Calculated properties

| crystal | space group | method | result |
|---|---|---|---|
| VCr3 | Fm-3m | r²SCAN | local magnetic moment on V -1.41 Bohr magnetons |
| AgWO4 | P2/c | r2SCAN shifted to the HSE06 gap | theoretical absorption onset relative to the band gap 0.18 eV; optical absorption edge at 10 μm⁻¹ (direct transitions only) 1.52 eV; direct absorption coefficient at 589 nm 42 per μm; photovoltaic efficiency limit of a 0.5 μm film from direct optical transitions 27.0 % |
| PdBaGe2 | R-3m, No. 166 | r²SCAN | mean Bader charge on barium atoms 1.23 e; mean Bader charge on palladium atoms -0.67 e; mean Bader charge on germanium atoms -0.28 e |
| In2CoTe4 | I-42m, No. 121 | HSE | theoretical minimum direct energy gap 1.73 eV; bandgap calculated with spin–orbit coupling (SOC) 1.42 eV |
| C10H8N2O3S | P-1, No. 2 | r2SCAN+rVV10 | formation energy relative to the convex hull 236 meV per atom; atomisation energy per atom 5.11 eV atom⁻¹; crystallographic density Dx 1.74 g cm⁻³ |
| ReRa2NaO6 | Fm-3m, No. 225 | r²SCAN | E_form -2.5 eV atom⁻¹ |
| C4H10CaN2O10 | C2/c, No. 15 | r2SCAN+rVV10 | ⟨V_Bader⟩(Ca) 11.7 Å3; ⟨V_Bader⟩(C) 6.8 Å3; ⟨V_Bader⟩(O) 15.2 Å3; ⟨V_Bader⟩(N) 5.5 Å3; ⟨V_Bader⟩(H) 4.2 Å3 |
| Pt5FeSb | P4/mmm, No. 123 | r²SCAN | logarithmic volume derivative of the magnetic moment 0.38; bulk modulus 201 GPa |
| In3AgCa3 | C2/m, No. 12 | r²SCAN | mean Bader charge on calcium atoms 1.36 e; mean Bader charge on silver atoms -1.02 e; mean Bader charge on indium atoms -1.02 e |
| Mo2CrSi | P42/mmc | r²SCAN | ε″ (interband, 3 eV) 22; ε″ (interband, 5 eV) 12 |
| La3Zn2Al7 | R-3m | r²SCAN | ε1 at 633 nm -6.3; imaginary part of the dielectric function at 633 nm 34 |
| Pd4Y | Imma, No. 74 | r²SCAN | Vzz at the Y nucleus 0.80 ×10²¹ V/m²; asymmetry parameter of the electric field gradient at Y 0.44 |
| Pt2FeW | Pmmm, No. 47 | r²SCAN | Fermi-level DOS projected onto W 5d orbitals (per eV per W atom) 0.85; Fermi-level DOS projected onto Fe 3d orbitals (per eV per Fe atom) 0.51; Fermi-level DOS projected onto Pt 5d orbitals (per eV per Pt atom) 0.29 |
| TiMn5Al4 | P4/mmm | r²SCAN | cell volume per atom 14 Å^3/atom |
| Al4Au4Sr3 | I-43m, No. 217 | r²SCAN | rigidity modulus 16.8 GPa; Young's modulus E 46.5 GPa; Poisson's ratio ν 0.39; crystallographic density Dx 7.46 g cm⁻³; bulk modulus 69.0 GPa; A^U 3.0 |
| Na2Ni2MnO6 | C2/m | r2SCAN+U | mh* (∥ a) 1.6 m0; hole eff. mass (b direction) 2.4 m0; hole effective mass mh* normal to the (001) plane 39 m0 |